CaCuF6 [P-1]
functional: DFT-r2SCAN
nearest neighbours (Cu–F): 1.75 Å
nearest neighbours (Ca–F): 2.27 Å

ScTl$_2$IO$_8$ [Cmmm]
functional: DFT-r2SCAN
nearest neighbours (I–O): 1.88 Å
nearest neighbours (Sc–O): 2.00 Å
nearest neighbours (Tl–O): 2.15 Å

Sc$_4$PSeS$_2$ [P2/m]
functional: DFT-r2SCAN
nearest neighbours (Sc–S): 2.57 Å
nearest neighbours (Sc–P): 2.59 Å
nearest neighbours (Sc–Se): 2.73 Å

PtNi$_6$Sc$_{12}$ [Im-3]
functional: DFT-r2SCAN
nearest neighbours (Ni–Ni): 2.35 Å
nearest neighbours (Sc–Ni): 2.46 Å
nearest neighbours (Sc–Pt): 3.08 Å

In$_6$Pd$_6$La [Immm]
functional: DFT-r2SCAN
nearest neighbours (Pd–In): 2.77 Å
nearest neighbours (Pd–Pd): 2.81 Å
nearest neighbours (In–In): 2.92 Å
nearest neighbours (La–In): 3.13 Å

Ir$_4$Zr$_3$ [R-3]
functional: DFT-r2SCAN
nearest neighbours (Zr–Ir): 2.68 Å
nearest neighbours (Ir–Ir): 2.79 Å

SnMg$_2$F$_6$ [P-31m]
functional: DFT-r2SCAN
nearest neighbours (Mg–F): 1.99 Å
nearest neighbours (Sn–F): 2.43 Å

Al$_2$MnMo [P4mm]
functional: DFT-r2SCAN
nearest neighbours (Mn–Al): 2.51 Å
nearest neighbours (Mo–Mn): 2.56 Å
nearest neighbours (Mo–Al): 2.66 Å

Ba$_{14}$LiNa$_{14}$N$_6$ [Fm-3m]
functional: DFT-r2SCAN
nearest neighbours (Ba–N): 2.45 Å
nearest neighbours (Li–N): 2.62 Å
nearest neighbours (Na–Na): 3.66 Å

InBaRbBr$_6$ [P-31c]
functional: r2SCAN+rVV10
nearest neighbours (In–Br): 2.69 Å
nearest neighbours (Ba–Br): 3.22 Å
nearest neighbours (Rb–Br): 3.37 Å

BiTlK$_2$F$_6$ [R3]
functional: DFT-r2SCAN
nearest neighbours (Bi–F): 2.19 Å
nearest neighbours (K–F): 2.62 Å
nearest neighbours (Tl–F): 2.71 Å

Am$_2$MnRaS$_5$ [I4/mcm]
functional: DFT-r2SCAN
nearest neighbours (Mn–S): 2.31 Å
nearest neighbours (Am–S): 2.78 Å
nearest neighbours (Ra–S): 3.41 Å

Tc$_5$Si$_3$ [I4/mcm]
functional: DFT-r2SCAN
nearest neighbours (Si–Si): 2.41 Å
nearest neighbours (Tc–Tc): 2.41 Å
nearest neighbours (Tc–Si): 2.44 Å

BiSr$_4$Te$_2$Br [I4/mmm]
functional: r2SCAN+rVV10
nearest neighbours (Sr–Bi): 3.25 Å
nearest neighbours (Sr–Br): 3.32 Å
nearest neighbours (Sr–Te): 3.32 Å

Cr$_2$Sr$_2$KF$_{11}$ [I4/mmm]
functional: r2SCAN+U
nearest neighbours (Cr–F): 1.88 Å
nearest neighbours (Sr–F): 2.64 Å
nearest neighbours (K–F): 2.94 Å

Ir$_8$Mg$_3$Sc [P3m1]
functional: DFT-r2SCAN
nearest neighbours (Ir–Ir): 2.51 Å
nearest neighbours (Sc–Ir): 2.97 Å
nearest neighbours (Mg–Ir): 2.98 Å

InTlCl$_4$ [I4$_1$/amd]
functional: r2SCAN+rVV10
nearest neighbours (In–Cl): 2.37 Å
nearest neighbours (Tl–Cl): 3.18 Å

Ba2RhAgN [P4/mmm]
functional: r2SCAN+rVV10
nearest neighbours (Rh–N): 1.90 Å
nearest neighbours (Ba–N): 2.86 Å
nearest neighbours (Ba–Ag): 3.43 Å

CrLi$_2$KH$_6$ [Pnnm]
functional: DFT-r2SCAN
nearest neighbours (Cr–H): 1.69 Å
nearest neighbours (Li–H): 1.83 Å
nearest neighbours (K–H): 2.82 Å

ordered PdIn$_{0.5}$Ga$_{0.5}$ [P2$_1$]
functional: DFT-r2SCAN
nearest neighbours (Pd–Ga): 2.56 Å
nearest neighbours (Pd–In): 2.69 Å

MgInBr3 [Pnma]
functional: r2SCAN+rVV10
nearest neighbours (Mg–Br): 2.60 Å
nearest neighbours (In–Br): 3.17 Å

RaPH [R3m]
functional: r2SCAN+rVV10
nearest neighbours (P–H): 1.44 Å
nearest neighbours (Ra–H): 2.94 Å

NiFe$_3$As$_4$ [Pm]
functional: DFT-r2SCAN
nearest neighbours (Fe–As): 2.34 Å
nearest neighbours (Ni–As): 2.37 Å

NiCuF$_4$ [Cmmm]
functional: r2SCAN+U
nearest neighbours (Cu–F): 1.91 Å
nearest neighbours (Ni–F): 1.96 Å

Zn$_5$TiHf$_2$ [I4/mmm]
functional: DFT-r2SCAN
nearest neighbours (Ti–Zn): 2.66 Å
nearest neighbours (Zn–Zn): 2.66 Å
nearest neighbours (Hf–Zn): 2.82 Å

Cs$_2$CuSe$_2$O$_8$ [P-1]
functional: DFT-r2SCAN
nearest neighbours (Se–O): 1.62 Å
nearest neighbours (Cu–O): 1.93 Å
nearest neighbours (Cs–O): 2.99 Å

Ca2Pt7 [R-3m]
functional: DFT-r2SCAN
nearest neighbours (Pt–Pt): 2.66 Å
nearest neighbours (Ca–Pt): 3.06 Å

CoMnYC$_2$ [I-4m2]
functional: DFT-r2SCAN
nearest neighbours (Co–C): 1.94 Å
nearest neighbours (Mn–C): 1.94 Å
nearest neighbours (Y–C): 2.87 Å

C18H12BrNO3 [P1]
functional: r2SCAN+rVV10
nearest neighbours (C–H): 1.08 Å
nearest neighbours (O–N): 1.21 Å
nearest neighbours (C–C): 1.37 Å
nearest neighbours (C–O): 1.37 Å
nearest neighbours (C–Br): 1.89 Å

C$_4$H$_6$N$_4$O$_2$ [Cmcm]
functional: r2SCAN+rVV10
nearest neighbours (H–N): 1.03 Å
nearest neighbours (C–H): 1.09 Å
nearest neighbours (C–O): 1.25 Å

AlCuMg$_2$ [P6$_3$/mmc]
functional: DFT-r2SCAN
nearest neighbours (Cu–Al): 2.52 Å
nearest neighbours (Mg–Cu): 2.79 Å

Sm$_2$Ce$_2$C$_2$Br$_2$Cl$_3$ [C2/m]
functional: r2SCAN+rVV10
nearest neighbours (C–C): 1.40 Å
nearest neighbours (Sm–C): 2.22 Å
nearest neighbours (Ce–C): 2.64 Å
nearest neighbours (Sm–Cl): 2.77 Å
nearest neighbours (Ce–Cl): 2.97 Å
nearest neighbours (Sm–Br): 2.97 Å